DFT results

Calculations on I3NbO (C2) (T/K = 300) with r2SCAN+rVV10 yield a frequency below which heat is carried (50%) of 73 cm-1 and a frequency below which heat is carried (90%) of 693 cm-1.

With HSE06, we obtain for MnZrTe3 (P21/m) an electronic permittivity of 15.4, a refractive index of 3.92, a birefringence of 0.450, a reflectance below the gap of 0.353 and an electronic polarisability of 26.4 Å³ per formula unit.

Calculations on BeAl2S4 (I-42m) with r2SCAN yield an isochoric specific heat at 298 K of 0.735 J/(g K).

With r2SCAN+U, we obtain for BaFe2O6Sr2 (I4/mmm) (T/K = 300) a frequency below which heat is carried in 100 nm grains (50%) of 84 cm-1 and a frequency below which heat is carried in 100 nm grains (90%) of 349 cm-1.

With HSE06 + SOC, we obtain for hole-type charge carriers in Al2CaGe2 (P-3m1) a Seebeck coefficient at 900 K (doping 1e+18 per cm³) of -75 μV/K, a Seebeck coefficient at 900 K (doping 1e+19 per cm³) of -70 μV/K, a Seebeck coefficient at 900 K (doping 1e+20 per cm³) of -14 μV/K and a Seebeck coefficient at 900 K (doping 1e+21 per cm³) of 70 μV/K.

Calculations on Sc2Se3 (P21/m) (at 300 K) with r2SCAN+rVV10 yield a median speed (heat carriers along the worst direction) of 1.6 km/s and a median lifetime (heat carriers along the worst direction) of 29 ps.

Calculations on hole-type charge carriers in SiTe3Y (P-31m) with r2SCAN + SOC (remark: The undoped crystal's own electrons and holes change the coefficient by 10 μV/K or more up to 10¹⁸ per cm³ at 900 K, and the second set's often at heavier doping and lower temperature too. Those values hang on the gap, and on giving electrons and holes the same relaxation time. r2SCAN usually makes a gap too narrow. HSE06 gives these bands a gap of 1.21 eV) yield a highest power factor over relaxation time (with a coefficient of at least 100 microvolt per K, 300 K) of 7.8 ×10¹⁰ W/(m K² s).

With r2SCAN, we obtain for Al2La6S14Si (P3) (remark: signs depend on the cell's orientation) a piezoelectric strain coefficient (d11) of -0.3 pC/N, a piezoelectric strain coefficient (d14) of -0.7 pC/N, a piezoelectric strain coefficient (d15) of -5.0 pC/N, a piezoelectric strain coefficient (d22) of -0.4 pC/N, a piezoelectric strain coefficient (d31) of -6.4 pC/N and a piezoelectric strain coefficient (d33) of 12.8 pC/N.

Calculations on HfO4Sn (Cmmm) with r2SCAN yield a highest mode slope of 5.7 cm-1/GPa, a highest mode Gruneisen parameter of 1.55, a least Gruneisen parameter of modes from 50 cm-1 of -6.6 and a bulk modulus of 214 GPa.

With r2SCAN, we obtain for CdO3Zn2 (Cc) a band edge's slope at 300 K (conduction edge at a fixed lattice) of -0.07 meV/K, a band edge's zero point shift (conduction edge at a fixed lattice) of -47 meV and a band edge's shift at 300 K (conduction edge at a fixed lattice) of -58 meV.

With r2SCAN, we obtain for LaRh3Si2 (Imma) a phonon energy below which half of the resistivity at 77 K lies of 12 meV.

With r2SCAN, we obtain for Be2Er2GeO7 (P-421m) (T/K = 600) a lattice thermal conductivity within one 100 nm grain (a) of 2.0 W/(m K), a lattice thermal conductivity within one 100 nm grain (b) of 2.0 W/(m K) and a lattice thermal conductivity within one 100 nm grain (c) of 1.9 W/(m K).

Calculations on In2Sb4SnZn (I-42m) (T/K = 600) with r2SCAN+rVV10 yield a frequency below which heat is carried (50%) of 29 cm-1 and a frequency below which heat is carried (90%) of 75 cm-1.

With r2SCAN, we obtain for LaSnSbO6 (P312) (at 300 K) a lattice thermal conductivity of 8.4 W/(m K), an isotopically pure lattice thermal conductivity of 8.4 W/(m K), a lattice thermal conductivity in 100 nm grains of 5.7 W/(m K), a lattice thermal diffusivity of 3.8 mm²/s, an isochoric heat capacity of 2.21 MJ/(m³ K) and a heat capacity weighted anharmonic linewidth percent of frequency of 1.0.

Calculations on holes in BaNb2O3(PO4)2 (R-3m) with HSE06 + SOC yield a Seebeck coefficient at 600 K (doping 1e+18 per cm³) of 795 μV/K, a Seebeck coefficient at 600 K (doping 1e+19 per cm³) of 596 μV/K, a Seebeck coefficient at 600 K (doping 1e+20 per cm³) of 398 μV/K and a Seebeck coefficient at 600 K (doping 1e+21 per cm³) of 198 μV/K.

With r2SCAN, we obtain for MnNbSi (P-62m) a compliances at 0 K (S11 + S12) of 4.33 1/TPa, a compliances at 0 K (S13) of -2.23 1/TPa and a compliances at 0 K (S33) of 6.77 1/TPa.